DFT results

- SnZnO₂(010) surface (Pm), 11.9 Å thick layer: HSE06 calculated VBM–CBM gap 1.85 eV
- Mg₄MnSTe₄(100) surface (I-4), 4.9 Å thick layer: HSE06 calculated VBM–CBM gap 2.18 eV
- Sc₂Co₂Zn(100) surface (Immm), 11.8 Å thick layer: HSE06 calculated VBM–CBM gap 0.00 eV
- PtSe₂ (R-3m): r2SCAN+D3(BJ) calculated VBM–CBM gap 0.44 eV; vs experiment: PtSe2 (1T, P-3m1): band gap = 0.62 eV (film, bilayer, scanning tunneling spectroscopy)
- SrAl₂(11-20) surface (P6/mmm), 6.9 Å thick layer: PBEsol calculated VBM–CBM gap 0.00 eV
- Zr5Ru4Cu (P4/mmm), (110) surface, 6.8 Å film: HSE06 calculated VBM–CBM gap 0.00 eV
- ZrFeNiSi2 (I-4m2): PBEsol calculated VBM–CBM gap 0.00 eV
- LaBi3 (I4/mmm), (100) surface, 7.1 Å film: HSE06 calculated VBM–CBM gap 0.00 eV
- GaAl4P2Sb3 (Cm), (010) surface, 6.2 Å film: HSE06 calculated VBM–CBM gap 0.71 eV
- IrSbS(010) surface (Pca2₁), 18.1 Å thick layer: HSE06 calculated VBM–CBM gap 0.84 eV
- KAgF₅, slab model of the (100) surface, with a thickness of about 13 Å, orientation given in the ordered crystal's own axes: HSE06 calculated VBM–CBM gap 0.00 eV
- CdSiPAs (Cc), (010) surface, 4.1 Å film: HSE06 calculated VBM–CBM gap 1.79 eV
- YRuO₄(001) surface (P2₁/c), 3.6 Å thick layer: PBEsol+DMFT calculated VBM–CBM gap 0.00 eV
- Rb₂Te₅ (C2/m): evGW0@r2SCAN calculated VBM–CBM gap 1.32 eV
- MgLa₂(110) surface (P4/mmm), 7.9 Å thick layer: r²SCAN calculated VBM–CBM gap 0.00 eV
- InAl₅As₆(100) surface (C2), 12.2 Å thick layer: PBEsol calculated VBM–CBM gap 0.98 eV
- MgZr₃Sc₃Sn (Pm): HISS calculated VBM–CBM gap 0.00 eV
- tetragonal Sr₂FeMoO₆ (I4/m): HSE06 calculated VBM–CBM gap 0.00 eV; vs experiment: band gap = 0 eV (tetragonal double perovskite, metallic, no gap)
- Y₄ScS₄(101) surface (I4/m), 9.1 Å thick layer: LDA calculated VBM–CBM gap 0.00 eV
- In2Ti2O7 (C2/m), (110) surface, 15.6 Å film: PBEsol calculated VBM–CBM gap 2.84 eV
- Cs₂PoCl₂Br₄ (I4/mmm): HISS+SOC calculated VBM–CBM gap 2.78 eV
- ScHfGe₄(010) surface (Amm2), 11.4 Å thick layer: HSE06 calculated VBM–CBM gap 0.00 eV
- Pb₂Sn₄S₄TeSe (Cm): HSE06 calculated VBM–CBM gap 1.42 eV
- MnFeCoNi (I-4m2): HSEsol calculated VBM–CBM gap 0.00 eV